DFT results

crystal; space group; method; remark; result
CdSr2O3; Immm; DFT-PBEsol; -; "orientationally averaged effective hole mass (harmonic average) 1.393 m0; arithmetic mean of the Voigt and Reuss shear moduli 39.92 GPa; Young's modulus (Voigt–Reuss–Hill average) 104.3 GPa; Poisson's ratio (Hill) 0.307; vL (polycrystal) 4.964 km s⁻¹"
BiAuO4; I-4; DFT-HSE06; doubtful; orientationally averaged effective hole mass (harmonic average) 3.260 m0